Crystal  Symmetry  Case  Functional  Remark  Result
diamond cubic Si  Fd-3m  C on Si's site next to interstitial F, charge +1, C1 but nearly Cs symmetry, local vibrational mode: the 2nd highest of 4  RPBE at r2SCAN's lattice  -  harmonic wavenumber (64-site cell, one k-point) 617 cm-1
α-cristobalite SiO2(101) with a single-silanol density of 4.9 nm⁻²  -  band of the antisymmetric C-H stretch of CH3 bonded to Si (4 modes per cell) at the reacting site after the step O-H* + SiMe3Cl → O-SiMe2Cl* + CH4, cell area 1.6 nm²  r2SCAN+rVV10  such values missed their lab check in r2SCAN+rVV10; the product may have lower forms  harmonic wavenumber (intensity-weighted mean) 3110 cm-1; anharmonic wavenumber (Morse estimate) 2984 cm-1; harmonic wavenumber with D in place of H 2301 cm-1